Calculated properties

## La$_{5}$V$_{3}$O$_{7}$Se$_{6}$ (No. 59)
r2SCAN meta-GGA results
ΔH$_{f}$: -2.69 eV atom⁻¹

## ZrNbCu$_{2}$Si$_{4}$ (No. 99)
r2SCAN meta-GGA results
ΔH$_{f}$: -0.49 eV atom⁻¹